## InGaZnO₄ in the amorphous state, Zn atom (neighbours O at 1.94, 2.01 and 2.03 Å; H at 1.77 Å; nearest metal Zn at 3.10 Å; 1.77 Å from the defect) at an O vacancy holding one H (charge 0; as H on metal; the missing O was bonded to 1 Ga and 3 Zn; nearest metals Zn at 1.7 Å, Zn at 1.9 Å, Ga at 2.1 Å, Zn at 2.2 Å and In at 3.4 Å)
r2SCAN results
remark: not checked against measurements; a learned potential made the glass; it may ionize in a larger cell; the isotropic part lacks core polarization; this form is never the stable one in HSE06
⁶⁷Zn isotropic hf coupling: 24.6 MHz
⁶⁷Zn hyperfine principal value (smallest in magnitude): 21.2 MHz
⁶⁷Zn hyperfine principal value (intermediate in magnitude): 22.2 MHz
⁶⁷Zn hyperfine tensor eigenvalue of greatest magnitude: 30.3 MHz

## amorphous oxide of Ga and Zn in the atomic ratio 1:5, Zn atom (neighbours O at 1.89 and 1.97 Å; H at 1.58 Å; nearest metal Zn at 3.16 Å; 1.58 Å from the defect) at an O vacancy with one H 2.4 Å away (charge 0; as H on metal; the missing O was bonded to 1 Ga and 3 Zn; the metals nearest to the vacant site are Ga at 1.7 Å, Zn at 2.1 Å, Zn at 2.1 Å, Zn at 2.5 Å and Ga at 3.2 Å)
HSE06 on r2SCAN geometries results
remark: not checked against measurements; a learned potential made the glass; the isotropic part lacks core polarization; this form is never the stable one in HSE06
⁶⁷Zn isotropic hf coupling: -7.9 MHz
⁶⁷Zn hyperfine principal value (smallest in magnitude): -1.6 MHz
⁶⁷Zn hyperfine principal value (intermediate in magnitude): -10.6 MHz
⁶⁷Zn hyperfine tensor eigenvalue of greatest magnitude: -11.6 MHz

## amorphous oxide of In and Zn in the atomic ratio 1:2, Zn atom (neighbours O at 1.92, 1.93 and 1.95 Å; nearest metal In at 2.86 Å; 1.81 Å from the defect) at an O vacancy with one H 2.4 Å away (charge 0; as H on metal; the missing O was bonded to 2 In and 1 Zn; the metals nearest to the vacant site are In at 1.8 Å, Zn at 1.8 Å, In at 2.4 Å, In at 3.1 Å and Zn at 3.7 Å)
HSE06 on r2SCAN geometries results
remark: not checked against measurements; a learned potential made the glass; the isotropic part lacks core polarization; this form is never the stable one in HSE06
⁶⁷Zn isotropic hf coupling: 102 MHz
⁶⁷Zn hyperfine principal value (smallest in magnitude): 91.0 MHz
⁶⁷Zn hyperfine principal value (intermediate in magnitude): 94.0 MHz
⁶⁷Zn hyperfine tensor eigenvalue of greatest magnitude: 121 MHz

## amorphous In-Zn oxide (In:Zn = 1:5), Zn atom (neighbours O at 1.95, 1.96, 1.99 and 2.05 Å; nearest metal Zn at 2.82 Å; 4.84 Å from the defect) at an O vacancy with one H 3.3 Å away (charge 0; as H on metal; the missing O was bonded to 4 Zn; the metals nearest to the vacant site are In at 1.8 Å, Zn at 2.0 Å, Zn at 2.1 Å, In at 2.5 Å and Zn at 3.4 Å)
LAK on r2SCAN geometries results
remark: not checked against measurements; a learned potential made the glass; it may ionize in a larger cell; the isotropic part lacks core polarization; this form is never the stable one in HSE06
⁶⁷Zn isotropic hf coupling: 13.1 MHz
⁶⁷Zn hyperfine principal value (smallest in magnitude): 12.2 MHz
⁶⁷Zn hyperfine principal value (intermediate in magnitude): 12.5 MHz
⁶⁷Zn hyperfine tensor eigenvalue of greatest magnitude: 14.7 MHz

## amorphous oxide of In and Zn in the atomic ratio 1:1, Zn atom (neighbours O at 1.87 and 1.91 Å; H at 1.66 Å; nearest metal Zn at 2.78 Å; 1.66 Å from the defect) at an O vacancy holding one H (charge 0; as H on metal; the missing O was bonded to 1 In and 2 Zn; nearest metals Zn at 1.8 Å, Zn at 1.9 Å, In at 2.7 Å, Zn at 3.2 Å and Zn at 3.7 Å)
r2SCAN results
remark: not checked against measurements; a learned potential made the glass; the isotropic part lacks core polarization; this form is never the stable one in HSE06
⁶⁷Zn isotropic hf coupling: -3.5 MHz
⁶⁷Zn hyperfine principal value (smallest in magnitude): 3.9 MHz
⁶⁷Zn hyperfine principal value (intermediate in magnitude): -6.1 MHz
⁶⁷Zn hyperfine tensor eigenvalue of greatest magnitude: -8.3 MHz

## amorphous In-Ga-Zn oxide (In:Ga:Zn = 1:3:6), Zn atom (neighbours O at 1.92, 1.95, 2.15 and 2.37 Å; nearest metal In at 2.81 Å; 1.94 Å from the defect) at an O vacancy with one H 2.8 Å away (charge 0; as H on metal; the missing O was bonded to 2 In, 1 Ga and 1 Zn; the metals nearest to the vacant site are In at 1.2 Å, Zn at 1.9 Å, Ga at 2.5 Å, In at 3.2 Å and Zn at 3.4 Å)
r2SCAN results
remark: not checked against measurements; a learned potential made the glass; it may ionize in a larger cell; the isotropic part lacks core polarization; this form is never the stable one in HSE06
⁶⁷Zn isotropic hf coupling: 128 MHz
⁶⁷Zn hyperfine principal value (smallest in magnitude): 121 MHz
⁶⁷Zn hyperfine principal value (intermediate in magnitude): 125 MHz
⁶⁷Zn hyperfine tensor eigenvalue of greatest magnitude: 138 MHz

## a-InGaZnO (In:Ga:Zn = 5:1:3), Zn atom (neighbours O at 1.91, 1.98, 1.99 and 2.32 Å; nearest metal Ga at 2.91 Å; 4.74 Å from the defect) at an O vacancy with one H 2.4 Å away (charge 0; as H on metal; the missing O was bonded to 2 In, 1 Ga and 1 Zn; the metals nearest to the vacant site are In at 2.0 Å, In at 2.0 Å, In at 2.6 Å, In at 3.3 Å and Ga at 3.5 Å)
HSE06 on r2SCAN geometries results
remark: not checked against measurements; a learned potential made the glass; the structure isn't a minimum in HSE06; it may ionize in a larger cell; the isotropic part lacks core polarization; this form is never the stable one in HSE06
⁶⁷Zn isotropic hf coupling: 37.7 MHz
⁶⁷Zn hyperfine principal value (smallest in magnitude): 37.1 MHz
⁶⁷Zn hyperfine principal value (intermediate in magnitude): 37.1 MHz
⁶⁷Zn hyperfine tensor eigenvalue of greatest magnitude: 39.0 MHz

## amorphous oxide of Ga and Zn in the atomic ratio 2:1, Zn atom (neighbours O at 1.95, 1.98, 1.98 and 1.98 Å; nearest metal Zn at 2.96 Å; 3.92 Å from the defect) at an O vacancy (charge +1; the missing O was bonded to 2 Ga and 1 Zn; nearest metals Ga at 1.7 Å, Ga at 1.8 Å, Zn at 2.1 Å, Zn at 3.1 Å and Ga at 3.3 Å)
LAK on r2SCAN geometries results
remark: not checked against measurements; a learned potential made the glass; the isotropic part lacks core polarization; this form is never the stable one in HSE06
⁶⁷Zn isotropic hf coupling: 18.7 MHz
⁶⁷Zn hyperfine principal value (smallest in magnitude): 17.7 MHz
⁶⁷Zn hyperfine principal value (intermediate in magnitude): 17.9 MHz
⁶⁷Zn hyperfine tensor eigenvalue of greatest magnitude: 20.6 MHz